PBE run on Cs2PtH6 in Fm-3m, Sb substituting for Pt, 1 in 4 finished: net μ_spin per cell = 0.911 μB, largest local magnetic moment (spin contribution) = 0.158 μB
PET-OMat-S+D3(BJ) (machine-learned potential) run on SiGe2N4 in P1, Al substituting for Ge (site 6 of 8), 1 in 8 finished: energy of substitution = -1.39 eV
PBEsol run on orthorhombic Si4TiW in F222, no. 22 finished: formation energy from the elements = -0.54 eV/atom
SCAN run on rhombohedral In2N5Sc2Y in R3m, no. 160, neutral N vacancy (next to 6 Sc), vs. pure elements, 30 atoms/cell (remark: doubtful: it includes the strain energy of another functional's geometry) finished: formation energy E_f = 4.14 eV
PBEsol run on CdInAlO4 in R3m, Si substituting for Al, 1 in 4 finished: energy of substitution = 1.16 eV
r2SCAN run on orthorhombic GeSiTi in Fdd2, no. 43 finished: formation energy from the elements = -0.44 eV/atom
PBEsol run on C in Fd-3m, (111) surface, 16.4 Å film, hydrogen-capped finished: EA = 0.79 eV
PBEsol run on monoclinic MgO3Si(100) in C2/m, no. 12, 6.2 Å thick film finished: surface formation energy = 0.23 J/m^2
HSE06@PBE run on GeSiO4 in Pmn21, (100) surface, 8.4 Å film finished: EA = 5.38 eV
HSE06@PBE run on tetragonal NbO5P in P4/nmm, no. 129 finished: computed widest band gap in the vicinity of the Fermi level = 5.357 eV, computed HOMO-LUMO gap = 5.357 eV
LDA run on L12 Ni3Pt(111) in Pm-3m, no. 221, 8.3 Å thick film finished: total magnetic moment per atom = 0.62 μ_B/atom
RPBE run on orthorhombic CGeSi2 in Pmn21, no. 31, In at the Si position (3-fold site), x_In = 6.25% finished: DOS near EF (about ±0.4 eV) = 0.085 states/eV per atom